| Crystal | Case | Theory | Remark | Result |
|---|---|---|---|---|
| H interstitial near the nitrided SiO2/4H-SiC interface on the polar faces | depth 3.5 Å in a-SiO2 from interface 1, Si-face 4H-SiC(0001)/nitrided SiO2, binds to 1 C in charge state +1 and to 1 Si in charge state -1 | HSE06 hybrid DFT | one site in one model; its depth differs with its charge; this method missed its lab check | effective correlation energy U (negative for negative-U behavior), charge state 0 -3.20 eV |
| stack of Al2O3 on Al0.25Ga0.75N(0001) | interface #2, Al2O3 in contact with the (000-1) N face of Al0.25Ga0.75N | HISS | one small model of the interface; the same calculation in HSE06 missed its lab check | height of the Al0.25Ga0.75N valence band maximum above that of amorphous Al2O3 1.26 eV; conduction band minimum of amorphous Al2O3 relative to the Al0.25Ga0.75N conduction band minimum 0.65 eV |